Q: What does GGA-PBE give for wurtzite GaN (P6$_3$mc) (+0.75% biaxial strain in the (0001) plane)?
A: The strain energy is 1.474 meV atom⁻¹ and the avg. in-plane stress (+ = tension) is 2.941 GPa.

Task: estimate the optB88-vdW result for CaC$_2$ (I4/mmm) (+2.4% biaxial strain in the (100) plane, other dimensions held).
Answer: strain energy 9.917 meV atom⁻¹ and avg. in-plane stress (+ = tension) 4.033 GPa

Task: estimate the r²SCAN result for zinc-blende BeSe (F-43m) (+1.5% uniaxial strain along [111], other dimensions held).
Answer: strain energy 1.965 meV atom⁻¹ and uniaxial stress (tension positive) 2.510 GPa

Q: What does GGA-PBE give for wurtzite BeO (-0.5% biaxial strain in the (0001) plane)?
A: The strain energy is 0.730 meV atom⁻¹ and the avg. in-plane stress (+ = tension) is -2.637 GPa.

Q: What does revPBE+D3(BJ) give for rutile SnO$_2$ (+1.5% biaxial strain in the (001) plane)?
A: The strain energy is 4.187 meV atom⁻¹ and the avg. in-plane stress (+ = tension) is 3.482 GPa.

Q: What does GGA-PBE give for 3R-CuAlO$_2$ (+1% biaxial strain in the (0001) plane)?
A: The strain energy is 1.847 meV atom⁻¹ and the avg. in-plane stress (+ = tension) is 3.155 GPa.

Q: What does r²SCAN give for L12 MgAg$_3$ (-1.6% biaxial strain in the (001) plane) (remark: doubtful)?
A: The strain energy is 1.851 meV atom⁻¹.

Task: estimate the r²SCAN result for w-BN (P63mc) (-1.2% biaxial strain in the (10-10) plane).
Answer: strain energy 6.113 meV atom⁻¹ and avg. in-plane stress (+ = tension) -13.40 GPa